DFT results

With PBE+U, we obtain for MgMn8O13 (space group #148) a heat of formation of -1.90 eV atom⁻¹.
Calculations on Hf4ZrTa5Si6 (space group P3) with PET-OMat-S (machine-learned potential) yield a heat of formation of -0.61 eV atom⁻¹.
Calculations on a sheet of InBr with SevenNet-0 (machine-learned potential) yield a heat of formation of -0.76 eV atom⁻¹.
With PBE, we obtain for FeMg8Sc2 (space group #123) a heat of formation of 0.08 eV atom⁻¹.
With PBE, we obtain for SZO (space group #99) a heat of formation of -3.28 eV atom⁻¹. In the lab, SrZrO3 (Pnma) shows a formation enthalpy of -1767.3 kJ/mol (298 K).
With PBE+U, we obtain for Ba2FeTaO6 (space group Fm-3m) a heat of formation of -3.05 eV atom⁻¹.
With PBEsol, we obtain for Zr6BSnSi (space group P-6) a heat of formation of -0.60 eV atom⁻¹.
Calculations on Cd2Sb2O7 (space group C2/m) with PW91 (remark: doubtful: it includes the strain energy of another functional's geometry) yield a heat of formation of -1.28 eV atom⁻¹.
With PBE, we obtain for Al2C4Nb3W3 (space group #156) (remark: doubtful: it includes the strain energy of another functional's geometry) a heat of formation of -0.26 eV atom⁻¹.
Calculations on CuPt-ordered AsGa2P with PET-OMat-S+D3(BJ) (machine-learned potential) yield a heat of formation of -0.34 eV atom⁻¹.
Calculations on C5Ge2PbSi6 (space group #160) with SevenNet-0 (machine-learned potential) (remark: doubtful: it includes the strain energy of another functional's geometry) yield a heat of formation of 0.36 eV atom⁻¹.
With PBEsol, we obtain for PtSi2Ti (space group #31) a heat of formation of -0.68 eV atom⁻¹.